Calculated properties

## NiBa2As2 (space group P2_1/c, #14)
DFT (r2SCAN) results
magnetic moment per atom: 0.00 μB per atom

## Mn4NaN4 (space group I4/m, #87)
DFT (r2SCAN) results
V/N: 10.8 Å³ per atom

## Nb4Zr3N8 (space group R3m, #160)
DFT (r2SCAN) results
magnetic moment per atom: 0.00 μB per atom

## HgThSe4 (space group P-1)
r2SCAN+rVV10 results
density: 7.32 g/cm^3
cohesion energy: 4.09 eV/atom

## ScAlP (space group I4/mmm)
r2SCAN+rVV10 results
V/N: 20.7 Å³ per atom

## Li2Pt5Al (space group Pbam)
DFT (r2SCAN) results
ΔH_f: -0.70 eV/atom

## Cr3O5 (space group C2/c, #15)
r2SCAN+U results
V/N: 9.9 Å³ per atom

## Mn2NiTeO6 (space group R3, #146)
r2SCAN+U results
density: 5.74 g/cm^3